Simulation summary

Al4 Cu1 H3 O8 (P-6m2, no. 187) | HSE06 hybrid DFT | calculated band gap: 4.1 eV
As1 In2 P1 Sr1 (P2_1/m, no. 11) | HSE06 hybrid DFT | calculated band gap: 0.8 eV
NaGaSb4 (F222) | DD-RSH-CAM with spin-orbit coupling | calculated excess of the least direct gap over the band gap by DD-RSH-CAM: 0.05 eV
thallium(I) triiodide(01-12) (P-3c1, no. 165) | r²SCAN+rVV10 | surface energy: 0.2 J/m2
Al1 As4 Ga3(11-20) (P3m1, no. 156) | r²SCAN+rVV10 | surface energy: 0.8 J/m2
Cs2 Cu2 Ge1 Se4 (Ibam, no. 72) | HSE06 hybrid DFT | net moment: 0.0 μB/atom
Be1 Te2 Zn1 (I-42d, no. 122), carriers: holes | full matrix elements in PBEsol, on HSE06's bands | hole mobility from full matrix elements: 250 cm²/(V s)
Cs2TlCuVTe4 (Pna21) | HSE06 hybrid DFT | calculated least direct gap: 1.28 eV | calculated band gap with spin-orbit coupling: 1.26 eV
Al16 N17 Sc1 (Cmc2_1, no. 36) | r2SCAN meta-GGA | largest longitudinal piezoelectric stress coefficient: 1.72 C/m² | largest longitudinal piezoelectric strain coefficient: 6.5 pC/N | largest longitudinal piezoelectric voltage coefficient: 63.4 mV m/N | largest piezoelectric shear coefficient: 7.6 pC/N | hydrostatic piezoelectric coefficient: 1.4 pC/N | largest coupling of a longitudinal thickness vibration: 8.7 %
Bi2 Pb3 Pd1 (P4/nmm, no. 129) | linear response in r²SCAN | electron-phonon coupling λ: 1.71
AgRuO4 (I41/a) | HSE06 hybrid DFT | calculated band gap: 0.5 eV
Be3 Mn1 Ni4(110) (P4/mmm, no. 123) | r2SCAN meta-GGA | work function: 4.8 eV
ScZr6N8 (Fm-3m) | r²SCAN, for the best-conducting or the mean polarisation | energy of the lowest plasmon for the best-conducting or the mean polarisation: 1.77 eV
Ca2PtSi (Cmcm) | HSE06 hybrid DFT | volume: 22 Å³/atom
Au2 Mg1 O4(100) (I4_1, no. 80) | r2SCAN meta-GGA | surface energy: 1.1 J/m2
InMoO3 (R3c) | a switching path (energies and Berry phases in r²SCAN+U) | ideal switching field: 28.8 MV/cm
Ru2 Si1 (Pnma, no. 62) | r2SCAN meta-GGA | shear modulus: 110 GPa | Young's modulus: 291 GPa
Ba2 Sn1 (Fm-3m, no. 225) | HSE06 hybrid DFT | calculated least direct gap: 0.50 eV
S1 Te4 Zn5 (Imm2, no. 44) | r²SCAN+rVV10 | volume: 26 Å³/atom
C1 Si1 Ti2(10-11) (P6_3/mmc, no. 194) | r2SCAN meta-GGA | surface energy: 2.3 J/m2
Li2Nb5Pd (P4/nmm) | r2SCAN meta-GGA | net moment: 0.0 μB/atom
Ni4TaNb3Sb4O24 (P2), gap: HSE06, wavelength: 193, period: 100, width: 30, height: 150 | Meep, on r²SCAN+U with the gap of HSE06 | wire grid's extinction ratio at 193 nm: 43.6 dB | wire grid's transmittance at 193 nm: 27 %
As9 Os4 P3 Th1 (R3, no. 146) | r2SCAN meta-GGA | bulk modulus: 154 GPa
Li1 S4 Se3 Si1 Sm3 (P6_3, no. 173) | HSE06 hybrid DFT | volume: 22 Å³/atom